crystal  symmetry  case  method  result
trigonal Bi$_{2}$Mg$_{2}$Sr  No. 164  -  r2SCAN meta-GGA  bulk modulus 37 GPa
orthorhombic La$_{2}$O$_{4}$Zn  No. 62  -  r2SCANh  net magnetic moment 0.0 μB/atom
tetragonal Ba$_{4}$OSb$_{2}$  No. 107  -  Boltzmann equation in r2SCAN+rVV10  share of the lattice thermal conductivity that is tunnelling between modes in r2SCAN with dispersion forces at 300 K 8.30 %; ratio of the best direction's lattice thermal conductivity to the worst's at 300 K by the Boltzmann equation in r2SCAN 1.38; lattice thermal conductivity in its worst direction at 300 K by the Boltzmann equation in r2SCAN 1.04 W/(m K); mean width of the phonons, as a share of their frequency, in r2SCAN with dispersion forces at 300 K 3.7 %; mean lattice thermal conductivity at 300 K by the Boltzmann equation in r2SCAN 1.30 W/(m K)
orthorhombic magnesium silicon nitride  -  -  an optimally tuned hybrid (PBE-based)  calculated excess of the least direct gap over the band gap, by the optimally tuned hybrid 0.46 eV; tuned share of exact exchange at short range 28.7 %; spread of the Wannier function that it's tuned on 1.31 Å²
Zn3InO4  I-42m  -  r2SCAN meta-GGA  net magnetic moment 0.0 μB/atom
monoclinic AsIn$_{3}$P$_{2}$  No. 9  -  r2SCAN meta-GGA  net magnetic moment 0.0 μB/atom
tetragonal LiN$_{5}$Ti$_{4}$  No. 87  spin-orbit: if heavy  r2SCAN meta-GGA  resistivity at 300 K of a square wire 8 nm wide in r2SCAN, with any correction for spin-orbit coupling 29.9 μΩ cm; product of density and phonon-limited resistivity at 300 K 143.1 μΩ cm g/cm³
Ga2SiS  I-42d  -  r2SCAN meta-GGA  electronic permittivity 10.19